First-principles data

With r2SCAN, we obtain for La$_3$Si$_2$O$_7$Cl$_3$ (No. 4) an electrons per atom (filled shells, La 5d) of 1.1, a band centre from the valence band top (filled shells, La 5d) of -2.37 eV, an electrons per atom (filled shells, La 4f) of 0.2, a band centre from the valence band top (filled shells, La 4f) of -1.49 eV, an electrons per atom (filled shells, Si 3p) of 0.9 and a band centre from the valence band top (filled shells, Si 3p) of -3.85 eV.
With r2SCAN+rVV10, we obtain for CeGdGa$_2$I$_2$ (No. 156) an electrons per atom (filled shells, Ga 4s) of 1.0, a band centre from the Fermi level (filled shells, Ga 4s) of -6.63 eV, an electrons per atom (filled shells, Ga 4p) of 2.3, a band centre from the Fermi level (filled shells, Ga 4p) of -2.45 eV, an electrons per atom (filled shells, I 5p) of 5.2 and a band centre from the Fermi level (filled shells, I 5p) of -3.77 eV.
With r2SCAN, we obtain for ScCu$_5$Al$_2$ (No. 123) an electrons per atom (filled shells, Sc 3d) of 2.1, a band centre from the Fermi level (filled shells, Sc 3d) of -2.42 eV, an electrons per atom (filled shells, Cu 3d) of 9.7, a band centre from the Fermi level (filled shells, Cu 3d) of -3.47 eV, an electrons per atom (filled shells, Al 3p) of 2.9 and a band centre from the Fermi level (filled shells, Al 3p) of -3.36 eV.
With r2SCAN, we obtain for Bi$_4$(Te$_2$O$_{10}$)(IO$_3$)$_2$Cl$_2$ (No. 9) an electrons per atom (filled shells, O 2p) of 5.0 and a band centre from the valence band top (filled shells, O 2p) of -2.49 eV.